Calculations on rhombohedral PdCo3 (space group No. 166) ((0001) in-plane biaxial strain of -2.25%) with DFT-PBE yield a unit-cell edge length a of 2.537 Å, a unit cell dimension c of 25.41 Å, a D_calc of 9.962 g/cm3, a mean nearest-neighbor separation of 2.485 Å, a minimum distance from Pd to its nearest neighbors of 2.537 Å and a d_max from Pd to its first coordination shell of 2.684 Å. With DFT-PBE, we obtain for AlSb a unit-cell edge length a of 6.232 Å, a D_calc of 4.082 g/cm3, a mean nearest-neighbor separation of 2.698 Å, a minimum distance from Sb to its nearest neighbors of 2.698 Å and a d_max from Sb to its first coordination shell of 2.698 Å. When it is measured, a = 6.136 Å (sphalerite, 298 K) and the density is 4.26 g/cm³ (300 K). With DFT-r2SCAN, we obtain for cubic Li2TaNbO6 (space group No. 225) (under 10 GPa pressure) a unit-cell edge length a of 7.751 Å, a D_calc of 5.473 g/cm3, a mean nearest-neighbor separation of 2.097 Å, a minimum distance from Li to its nearest neighbors of 2.740 Å, a d_max from Li to its first coordination shell of 2.740 Å and a ΔV/V0 of -4.294 %. Calculations on trigonal NbWCN (space group No. 156) ((0001) in-plane biaxial strain of +0.75%) with DFT-PBE yield a unit-cell edge length a of 2.964 Å, a unit cell dimension c of 5.747 Å, a D_calc of 11.50 g/cm3, a mean nearest-neighbor separation of 2.210 Å, a minimum distance from Nb to its nearest neighbors of 2.276 Å and a d_max from Nb to its first coordination shell of 2.280 Å. Calculations on trigonal In3GaTe2Se2 (space group No. 156) ((0001) in-plane biaxial strain of +3%) with PBE+D3(BJ) yield a unit-cell edge length a of 4.253 Å, a unit cell dimension c of 16.32 Å, a D_calc of 5.374 g/cm3, a mean nearest-neighbor separation of 2.710 Å, a minimum distance from Ga to its nearest neighbors of 2.626 Å and a d_max from Ga to its first coordination shell of 2.731 Å. Calculations on monoclinic PdCrO2 (space group No. 12) ((010) in-plane biaxial strain of -0.75%) with DFT-PBE yield a unit-cell edge length a of 4.966 Å, a b-axis lattice constant of 2.995 Å, a unit cell dimension c of 6.273 Å, a D_calc of 7.011 g/cm3, a mean nearest-neighbor separation of 1.982 Å and a minimum distance from Pd to its nearest neighbors of 2.013 Å. Calculations on trigonal In3GaSe4 (space group No. 156) ((0001) in-plane biaxial strain of +1%) with PBE+D3(BJ) yield a unit-cell edge length a of 4.006 Å, a unit cell dimension c of 16.48 Å, a D_calc of 5.293 g/cm3, a mean nearest-neighbor separation of 2.626 Å, a minimum distance from Ga to its nearest neighbors of 2.552 Å and a d_max from Ga to its first coordination shell of 2.629 Å. Calculations on rhombohedral PbZnSe2 (space group No. 166) with DFT-PBEsol yield a unit-cell edge length a of 3.986 Å, a unit cell dimension c of 20.02 Å, a D_calc of 7.786 g/cm3, a mean nearest-neighbor separation of 2.767 Å, a minimum distance from Se to its nearest neighbors of 2.681 Å and a d_max from Se to its first coordination shell of 3.023 Å. With DFT-PBEsol, we obtain for kesterite MgCu2SnS4 (ε_[001] = +1.5%, uniaxial) a unit-cell edge length a of 5.397 Å, a unit cell dimension c of 11.18 Å, a D_calc of 4.062 g/cm3, a mean nearest-neighbor separation of 2.328 Å, a minimum distance from Sn to its nearest neighbors of 2.443 Å and a d_max from Sn to its first coordination shell of 2.443 Å. With DFT-PBEsol, we obtain for tetragonal Mn2Sb (space group No. 129) (remark: not the ground state) a unit-cell edge length a of 3.866 Å, a D_calc of 8.250 g/cm3, a minimum distance from Sb to its nearest neighbors of 2.651 Å and a d_max from Sb to its first coordination shell of 2.734 Å. In experiments on it, a = 4.08, c = 6.56 Å (Cu2Sb type) and the density is 7 g/cm³ (tetragonal, 298 K). With DFT-PBEsol, we obtain for orthorhombic Fe4PtPdNi2 (space group No. 25) ((100) in-plane biaxial strain of -4.5%) a unit-cell edge length a of 3.813 Å, a b-axis lattice constant of 3.490 Å, a unit cell dimension c of 7.014 Å, a D_calc of 11.43 g/cm3, a mean nearest-neighbor separation of 2.461 Å and a minimum distance from Ni to its nearest neighbors of 2.446 Å. With DFT-PBEsol, we obtain for Cd2HgTe3 (space group I-4m2) (-2.4% biaxial strain in the (001) plane) a unit-cell edge length a of 4.500 Å, a unit cell dimension c of 20.03 Å, a D_calc of 6.618 g/cm3, a mean nearest-neighbor separation of 2.800 Å, a minimum distance from Hg to its nearest neighbors of 2.807 Å and a d_max from Hg to its first coordination shell of 2.807 Å. With DFT-r2SCAN, we obtain for Ge2Sb2Se5 (space group Cm) (+1.6% biaxial strain in the (010) plane) a unit-cell edge length a of 12.91 Å, a b-axis lattice constant of 5.698 Å, a unit cell dimension c of 9.118 Å, a D_calc of 5.261 g/cm3, a mean nearest-neighbor separation of 2.621 Å and a minimum distance from Ge to its nearest neighbors of 2.515 Å. Calculations on monoclinic Cd3In2GeO8 (space group No. 8) (ε_[100] = -3%, uniaxial) with DFT (LDA) yield a unit-cell edge length a of 17.45 Å, a b-axis lattice constant of 3.382 Å, a unit cell dimension c of 6.234 Å, a D_calc of 6.966 g/cm3, a mean nearest-neighbor separation of 2.013 Å and a minimum distance from O to its nearest neighbors of 1.769 Å. Calculations on orthorhombic Sc2InGaN4 (space group No. 25) with DFT-PBEsol yield a unit-cell edge length a of 3.174 Å, a b-axis lattice constant of 4.504 Å, a unit cell dimension c of 6.246 Å, a D_calc of 6.147 g/cm3 and a mean nearest-neighbor separation of 2.192 Å. Calculations on tetragonal Rb3K3Au2O2 (space group No. 115) with DFT-PBE yield a unit-cell edge length a of 5.480 Å, a unit cell dimension c of 10.93 Å, a D_calc of 4.044 g/cm3, a mean nearest-neighbor separation of 2.940 Å, a minimum distance from K to its nearest neighbors of 2.647 Å and a d_max from K to its first coordination shell of 2.740 Å. With DFT-r2SCAN, we obtain for tetragonal Nb2Se5 (space group No. 139) (under 2 GPa pressure) a unit-cell edge length a of 6.798 Å, a unit cell dimension c of 11.48 Å, a D_calc of 3.636 g/cm3, a mean nearest-neighbor separation of 2.415 Å and an average of the 2 shortest interatomic distances from the Se site of 2.437 Å. With DFT-PBEsol, we obtain for orthorhombic Al4PAs2Sb (space group No. 25) a unit-cell edge length a of 4.065 Å, a b-axis lattice constant of 8.149 Å, a unit cell dimension c of 5.723 Å, a D_calc of 3.596 g/cm3, a mean nearest-neighbor separation of 2.444 Å and a minimum distance from Sb to its nearest neighbors of 2.610 Å. Calculations on a freestanding sheet of VCrCl6 with DFT-PBEsol yield a unit-cell edge length a of 5.982 Å. With DFT-PBEsol, we obtain for Mn3FePd3Ni (space group Imm2) (+3% uniaxial strain along [100]) (remark: not the ground state) a unit-cell edge length a of 4.042 Å, a b-axis lattice constant of 3.944 Å, a unit cell dimension c of 13.64 Å, a D_calc of 9.142 g/cm3, a mean nearest-neighbor separation of 2.582 Å and a minimum distance from Mn to its nearest neighbors of 2.573 Å. Calculations on IrPt4Al7 (space group P2/m) (at 8 GPa) with DFT-PBE yield a unit-cell edge length a of 5.117 Å, a b-axis lattice constant of 4.229 Å, a unit cell dimension c of 9.397 Å, a D_calc of 9.752 g/cm3, a mean nearest-neighbor separation of 2.465 Å and a minimum distance from Pt to its nearest neighbors of 2.431 Å. Calculations on monoclinic Cs2Sn4Cl5Br5 (space group No. 8) (ε_[100] = +2.4%, uniaxial) with DFT-PBE yield a unit-cell edge length a of 12.36 Å, a b-axis lattice constant of 15.69 Å, a unit cell dimension c of 8.599 Å, a D_calc of 3.740 g/cm3, a mean nearest-neighbor separation of 2.816 Å and a minimum distance from Cs to its nearest neighbors of 3.700 Å. With DFT-PBEsol, we obtain for HfWO5 (space group Pmma) a unit-cell edge length a of 7.365 Å, a b-axis lattice constant of 3.822 Å, a unit cell dimension c of 6.212 Å, a D_calc of 8.402 g/cm3, a mean nearest-neighbor separation of 1.915 Å and a minimum distance from Hf to its nearest neighbors of 1.950 Å. With DFT-PBEsol, we obtain for BaTi2NbO6 (space group R32) (at 6 GPa) a unit-cell edge length a of 5.467 Å, a unit cell dimension c of 13.21 Å, a D_calc of 6.145 g/cm3, a mean nearest-neighbor separation of 2.009 Å and an average of the 3 shortest interatomic distances from the Nb site of 2.018 Å.